First-principles data

compound, symmetry, functional, remark, ΔHf [eV per atom]
Co8Ge, #139, r²SCAN, doubtful: it includes the strain energy of another functional's geometry, 0.01
CaFeC, #129, HSE, doubtful: it includes the strain energy of another functional's geometry, 0.41
ordered Sn0.25Ge0.75Se0.5Te0.5, #160, LDA, doubtful: it includes the strain energy of another functional's geometry, -0.22
ZrTi5AlP2, #38, r2SCAN-L, doubtful: it includes the strain energy of another functional's geometry, -0.70
NiPdSi2, #26, MACE-MPA-0 (machine-learned potential), -, -0.52
Pt2PdFe3, #156, WC, doubtful: it includes the strain energy of another functional's geometry, -0.03
Zr3TaSn2, #164, revTPSS, doubtful: it includes the strain energy of another functional's geometry, -0.44
Cu10AlIn, P-62m, GGA-PBEsol, -, -0.05
Mn2InN, #194, SevenNet-0 (machine-learned potential), not the ground state, -0.12
Cu2GaScO4, #164, SevenNet-l3i5 (machine-learned potential), -, -1.83
CuAl2S3I, Cm, PET-OMat-S (machine-learned potential), -, -0.83
Nb10PdPt, C2/m, GGA-PBEsol, -, -0.18
TaCo4Ge6, #121, GGA-PBEsol, -, -0.21
Mo3B2, #127, PET-MAD-S 1.6 (machine-learned potential), -, -0.40
ordered Sb2S0.5Se2.5, #12, GGA-PBEsol, -, -0.20
ordered Sr0.5Ca0.5IrIn4, #25, r²SCAN, -, -0.47